Calculated properties

| Crystal | Case | Theory | TS distance between the two Si atoms that become bonded [Å] | Transition-state interatomic distance of the H–Si bond made in the reaction [Å] | Transition-state interatomic distance of the Si–H bond broken in the reaction [Å] | Lower bound on the TS imaginary frequency [1/cm] |
|---|---|---|---|---|---|---|
| 2×1-reconstructed clean Si(001) surface at −3.0% biaxial in-plane strain | reaction SiH3CH3(g) → SiH2CH3* + H* (dissociative adsorption) at the two atoms of one dimer (bare Si and bare Si), 2.22 nm² cell | r2SCAN+rVV10 | 2.77 | 1.58 | 1.78 | 168 |